Within transition-state theory on HSE06-D3(BJ)//r2SCAN+rVV10, the reaction Si2H6(g) + H* → SiH3* + SiH4(g) (exchange with a surface group; the molecule's Si atom gives one of its own H atoms to the leaving group, and takes the surface's) at a surface Si atom on H-covered Si(001)-2×1, strained by +3.0% in its plane (2.51 nm² cell) (remark: not checked against measurements) is found to have a log10[k(800 °C)/s⁻¹], starting from the adsorbed state of 4.3 and a log10[k(1000 °C)/s⁻¹], starting from the adsorbed state of 5.7.